Calculated properties

## clean Al(110) surface after uptake of 2.2 H atoms/nm², reaction 1/2 H2(g) → H(surface), simulation cell with a 0.90 nm² cross-section parallel to the surface
r2SCAN+rVV10 results
remark: this method missed its lab check
cumulative average reaction energy up to this coverage, starting from zero: 0.02 eV
incremental reaction energy, averaged from 1.1 per nm² up to this coverage: 0.02 eV

## a Ge dangling bond (backed by three Si) near the interface of SiO2 on relaxed Si0.75Ge0.25(001), 0.6 Å into the Si0.75Ge0.25 from interface 2
TASK results
remark: one site in one model; the same calculation in HSE06 failed its lab check on Si and SiC
effective electron correlation energy, U_eff, of the defect in charge state 0: 1.09 eV

## Cl atom elimination from OsOCl3 upon gas-phase electron capture to leave the OsOCl2⁻ anion
B2GP-PLYP-D3(BJ)//ωB97X-D3(BJ) results
remark: not checked against measurements
reaction threshold energy from thermochemistry at 0 K: 0.27 eV

## an O vacancy in a stack of amorphous Ta2O5 between TiN(001) electrodes with 5.2 more O per nm², 2.0 Å from the electrode's outer plane at interface 1, at a site bonded to 1 Ta + 1 Ti, 8.6×10¹³ per cm²
HSE results
remark: one site in one model; only its sign was checked against measurements
ΔΦB,n (> 0 when the effective work function increases): -0.04 eV

## low-density amorphous InGaZnO4 (5.53 g/cm³), H atom (of a hydroxyl; nearest O at 1.019 and 1.60 Å; its O has Ga at 1.87 Å (which has 4 O), In at 2.24 Å (6 O)) at interstitial H (charge -1; as a hydroxyl; nearest metals Ga at 2.2 Å, Zn at 2.4 Å, In at 2.7 Å, Ga at 2.8 Å and Zn at 2.9 Å)
HSE06 on r2SCAN geometries results
remark: such values missed their lab check, which had only other elements; a learned potential made the glass; metals trap two of the electrons, and in HSE06 such forms are almost never as stable as charge +1; includes a lasting rearrangement of the glass
²H QCC (C_Q): 0.157 MHz
asymmetry ηQ of the quadrupole coupling tensor: 0.16

## amorphous indium gallium zinc oxide with an atomic ratio of In:Ga:Zn = 2:3:1, Ga atom (neighbours O at 1.92, 1.97, 2.00, 2.00 and 2.05 Å; H at 1.78 Å; nearest metal In at 3.01 Å; 1.78 Å from the defect) at interstitial H (charge -1; as H on metal; nearest metals Ga at 1.8 Å, In at 2.0 Å, Ga at 2.8 Å, Ga at 3.0 Å and Ga at 3.2 Å)
LAK on r2SCAN geometries results
remark: such values missed their lab check; a learned potential made the glass; usually not the lowest form at this charge
⁷¹Ga QCC (C_Q): -10.2 MHz
asymmetry ηQ of the quadrupole coupling tensor: 0.41

## aqueous cleavage of the B-O bond of B(OH)2-OSi(OH)3 (a cluster model of borosilicate glass) by water (helped by NH4⁺), 3 additional explicit H₂O, etchant at 1 mol L⁻¹, associative reaction path
PBE0-D3(BJ)/SMD//B3LYP-D4 results
remark: this method missed its lab check; in ωB97M-V/SMD it lies below a neighboring minimum, so is no barrier from that side
ΔG(separated reactants → TS2) at 25 °C (H transfer): 39.9 kJ mol⁻¹

## amorphous indium gallium zinc oxide with an atomic ratio of In:Ga:Zn = 1:3:6, O atom (bonded to 1 In and 3 Zn at 1.96 to 2.23 Å), defect-free, melt-quenched sample 2
r²SCAN results
remark: such values missed their lab check; a learned potential made the glass
NQCC C_Q for ¹⁷O: -2.77 MHz
asymmetry ηQ of the quadrupole coupling tensor: 0.44

## S in place of one W atom in the top plane of the W(110) surface, S relaxes off the site
RPBE on rescaled rev-vdW-DF2 geometries results
remark: the same calculation in rev-vdW-DF2 missed its lab check on pure metals; metastable, as the impurity lies lower away from the site
substitutional formation energy E_f (μ_S from gaseous H2S minus H2, μ_W from bulk solid W): -1.11 eV
E_seg (vs. equivalent site 4.4 Å deep, negative when this site is preferred): -3.89 eV

## 1L-SnSe in the SnS-type phase, under +2% uniaxial strain along the zigzag direction, armchair lattice constant fixed, relaxed from a polar initial structure
HSE06 on r2SCAN+rVV10 geometries results
remark: not checked against measurements
2D polarization (in-plane): 295 pC/m
effective charge per metal atom averaged over the polar displacement: 4.6 e

## CuAl2 (space group I4/mcm, #140), vacancy-assisted Na migration, substitutional on the Al site, paired with V_Al
PBEsol on r2SCAN geometries results
remark: not checked against measurements
vacancy–solute binding energy, positive for attraction: 1.01 eV

## gaseous H2NO, name: aminoxyl radical
PBE0-D3(BJ)//ωB97X-D3(BJ) results
remark: not checked against measurements
vertical IP: 9.84 eV
adiabatic ionization energy (AIE): 9.36 eV
adiabatic EA: -0.10 eV
anion vertical electron detachment energy (VEDE): 0.53 eV

## t-phase ZrO2 (P42/nmc) with 6.25% Sr (cation-site basis) and 3.12% compensating O vacancies (O-site basis), coherent with the (001) plane of the polar phase at 0% biaxial strain, in its own most stable orientation, one SQS supercell (Zr30Sr2O62)
GGA-PBEsol results
remark: not checked against measurements; the tetragonal cell is distorted, and is tetragonal only on average
average high-frequency dielectric constant ε∞: 5.36

## one Xe atom on free-standing graphene with a six-atom hole (one ring) whose 6 rim atoms each carry one H
transition-state theory on rev-vdW-DF2 on r2SCAN+rVV10 geometries results
remark: not checked against measurements; rough, by a factor of ten or more; no tunnelling
base-10 logarithm of the membrane-crossing rate per opening in s⁻¹ from the gas phase at 1 bar and 25 °C: -60.3
base-10 logarithm of the membrane-crossing rate per opening in s⁻¹ from the gas phase at 1 bar and 400 °C: -23.6

## rutile-type TiO2 with 2 substitutional Al on the Ti sublattice and 1 vacancy on the O sublattice per 16-formula-unit cell, lowest-energy configuration found, (101) film coherently strained to SnO2, space group P1
LDA results
remark: not checked against measurements; the rutile cell can't hold a distortion that may lower it; for one orientation of the dopants
calculated Eg: 2.1 eV

## bond cleavage in I2* to give 2 I* at the IrSi(011) surface terminated by Si atoms (Miller indices for b < a < c)
rev-vdW-DF2 results
remark: not checked against measurements
reaction energy relative to isolated adsorbed species, without coadsorbate interactions: -1.74 eV

## the reaction IrCl3* + B* → IrCl2* + BCl* on Ir(111)
r2SCAN+rVV10//rev-vdW-DF2 results
remark: the same calculation in rev-vdW-DF2 missed its lab check
activation barrier with respect to the separately adsorbed reactants: 0.75 eV

## Cu (space group Fm-3m, #225), freestanding 2.32 nm thick membrane with (100) surface orientation, made, 13 monolayers
PBEsol on rescaled r2SCAN geometries results
remark: not checked against measurements
per-atom excess energy E_exc vs. bulk (0 K): 0.108 eV per atom
surface excess energy based on nominal area at 0 K: 1.78 J m⁻²

## MoP (space group P-6m2, #187), freestanding [2-1-10]-oriented nanowire, 0.48 nm in diameter,, 4-atom Mo2P2 repeat unit, axial transport at 300 K
r²SCAN results
remark: not checked against measurements; another spin state competes
ballistic conductance Gb: 2.01 G₀
G_ballistic/A: 0.875 ×10¹⁵ S/m²
ballistic G/A as a fraction of the bulk value: 1.46
σ/σ_bulk (same constant τ): 0.732

## N dangling bond (back-bonded to two Ga and one Al) with added H near the Al2O3/Al0.25Ga0.75N(0001) interface, 1.3 Å deep in Al0.25Ga0.75N, interface 2, N-face (000-1) Al0.25Ga0.75N/Al2O3
r²SCAN results
remark: one site in one model; shallow levels aren't counted; a lower structure may be missing
charge state with the lowest formation energy at every Fermi level in the Al0.25Ga0.75N gap: 0.00 e

## Ca3Pd2 (space group R-3, #148), after r2SCAN structural relaxation
r2SCAN with spin–orbit coupling + Boltzmann transport with a constant mean free path results
remark: not checked against measurements
orbital MR (B ⊥ I, Bλ = 100 T nm, three-axis average): 3.5 %
orbital MR (B ⊥ I, Bλ = 1000 T nm, three-axis average): 91 %
orbital Δρ∥/ρ0 averaged over three axes at Bℓ = 100 T·nm: 2.0 %
orbital Δρ∥/ρ0 averaged over three axes at Bℓ = 1000 T·nm: 44 %

## transition state of hydrogen in-diffusion at the (111) surface of rhodium, H coverage 14.2 nm⁻² (8 per cell), least strongly bound atom between its lowest-energy surface and subsurface (depth ≤ 2.15 Å) sites, others stay on the surface
rev-vdW-DF2 results
z(H) − z(top atoms of clean surface): -0.16 Å
r(H–nearest Rh): 1.67 Å
distance from H to its nearest H neighbor in the adlayer: 2.97 Å
Bader effective charge of H: -0.12 e

## In4AsP3 (space group P-43m, #215), point defect W(i), chemically ordered alloy
r2SCAN+rVV10 results
remark: the spin is unsure; a lower state may be missing
number of unpaired electrons in the +3 charge state: 3
number of unpaired electrons in the 0 charge state: 0.0
W local moment for q = +3 (PAW sphere): 1.86 Bohr magnetons

## Zr2Al2O7 in the amorphous state, reaction Zr-O + H2O → Zr-OH + H-O of one molecule with one Zr-O bond, TS for attack on Zr at one typical site: 2.06 Å bond, Zr with 8 O neighbors, leaving O with 3 Zr neighbors, angles to the bond 111° and 121°
r2SCAN+rVV10 results
remark: a learned potential made the glass; other bonds change too; the highest of 2 saddles; the attacked bond doesn't fully break; a higher saddle may lie on the way
Zr···O separation of the attacked centre and the leaving atom: 2.12 Å
internuclear distance r between the attacked zirconium and the oxygen of the attacking molecule: 2.28 Å
distance between the attacking molecule's oxygen and the transferring hydrogen: 1.99 Å
separation between the departing oxygen and the hydrogen being transferred: 0.97 Å